We ran derived from AMSET without the carriers' screening of phonons (r2SCAN's bands fitted to HSE06's, with spin-orbit coupling), and from the phonons' Boltzmann equation (r2SCAN) on hexagonal lanthanum indium oxide (No. 185) and found that its peak figure of merit with electrons at 900 K for the lattice scaled from 300 K is 0.0512. When orthorhombic ordered MgSe$_{0.8}$S$_{0.2}$ (No. 71) is calculated with derived from AMSET without the carriers' screening of phonons (r2SCAN's bands fitted to HSE06's, with spin-orbit coupling), and from the phonons' Boltzmann equation (r2SCAN), the peak figure of merit with electrons at 900 K for the lattice scaled from 300 K is 0.317. We ran derived from AMSET without the carriers' screening of phonons (r2SCAN's bands fitted to HSE06's, with spin-orbit coupling), and from the phonons' Boltzmann equation (r2SCAN+rVV10) on orthorhombic MgBe$_2$Se$_3$ (No. 36) (temperature: 900, bands: hse06, carriers: electrons, doping: 19) and found that its peak figure of merit with electrons at 900 K for the lattice scaled from 300 K is 0.374. When CaZn2Te3 (Cc) is calculated with derived from AMSET without the carriers' screening of phonons (r2SCAN's bands fitted to HSE06's, with spin-orbit coupling), and from the phonons' Boltzmann equation (r2SCAN+rVV10), the peak figure of merit with electrons at 900 K for the lattice scaled from 300 K is 0.794. We ran derived from AMSET without the carriers' screening of phonons (r2SCAN's bands fitted to HSE06's, with spin-orbit coupling), and from the phonons' Boltzmann equation (r2SCAN+rVV10) on orthorhombic ordered Mg$_{0.75}$Cd$_{0.25}$O (No. 31) and found that its peak figure of merit with electrons at 900 K for the lattice scaled from 300 K is 0.0355. We ran derived from AMSET without the carriers' screening of phonons (r2SCAN's bands fitted to HSE06's, with spin-orbit coupling), and from the phonons' Boltzmann equation (r2SCAN+rVV10) on tetragonal RbZn$_4$P$_3$ (No. 123) and found that its peak figure of merit with electrons at 900 K for the lattice scaled from 300 K is 0.525. When gamma-calcium orthosilicate is calculated with derived from AMSET without the carriers' screening of phonons (r2SCAN's bands fitted to HSE06's, with spin-orbit coupling), and from the phonons' Boltzmann equation (r2SCAN), the peak figure of merit with electrons at 900 K for the lattice scaled from 300 K is 0.056. We ran derived from AMSET without the carriers' screening of phonons (r2SCAN's bands fitted to HSE06's, with spin-orbit coupling), and from the phonons' Boltzmann equation (r2SCAN+rVV10) on monoclinic TlIn$_5$S$_6$ (No. 11) and found that its peak figure of merit with electrons at 900 K for the lattice scaled from 300 K is 0.718. When chalcopyrite BeSiSb$_2$ is calculated with derived from AMSET without the carriers' screening of phonons (r2SCAN's bands fitted to HSE06's, with spin-orbit coupling), and from the phonons' Boltzmann equation (r2SCAN+rVV10), the peak figure of merit with electrons at 900 K for the lattice scaled from 300 K is 0.304. When Mg2CdZn2Se5 (Imm2) is calculated with derived from AMSET without the carriers' screening of phonons (r2SCAN's bands fitted to HSE06's, with spin-orbit coupling), and from the phonons' Boltzmann equation (r2SCAN), the peak figure of merit with electrons at 900 K for the lattice scaled from 300 K is 0.175. When chalcopyrite magnesium silicon arsenide is calculated with derived from AMSET without the carriers' screening of phonons (r2SCAN's bands fitted to HSE06's, with spin-orbit coupling), and from the phonons' Boltzmann equation (r2SCAN+rVV10), the peak figure of merit with electrons at 900 K for the lattice scaled from 300 K is 0.261. When YSc2N3 (P-3m1) is calculated with derived from AMSET without the carriers' screening of phonons (r2SCAN's bands fitted to HSE06's, with spin-orbit coupling), and from the phonons' Boltzmann equation (r2SCAN), the peak figure of merit with electrons at 900 K for the lattice scaled from 300 K is 0.303. We ran derived from AMSET without the carriers' screening of phonons (r2SCAN's bands fitted to HSE06's, with spin-orbit coupling), and from the phonons' Boltzmann equation (r2SCAN+rVV10) on rhombohedral KYTe$_2$ (No. 166) and found that its peak figure of merit with electrons at 900 K for the lattice scaled from 300 K is 0.72. When orthorhombic Ca$_5$Bi$_6$O$_8$Cl$_{12}$ (No. 71) is calculated with derived from AMSET without the carriers' screening of phonons (r2SCAN's bands fitted to HSE06's, with spin-orbit coupling), and from the phonons' Boltzmann equation (r2SCAN), the peak figure of merit with electrons at 900 K for the lattice scaled from 300 K is 0.2. We ran derived from AMSET without the carriers' screening of phonons (r2SCAN's bands fitted to HSE06's, with spin-orbit coupling), and from the phonons' Boltzmann equation (r2SCAN+rVV10) on cubic ordered In$_{0.875}$Ga$_{0.125}$P (No. 216) and found that its peak figure of merit with electrons at 900 K for the lattice scaled from 300 K is 0.085. We ran derived from AMSET without the carriers' screening of phonons (r2SCAN's bands fitted to HSE06's, with spin-orbit coupling), and from the phonons' Boltzmann equation (r2SCAN) on cubic Zn$_2$Ge$_3$O$_8$ (No. 212) and found that its peak figure of merit with electrons at 900 K for the lattice scaled from 300 K is 0.062.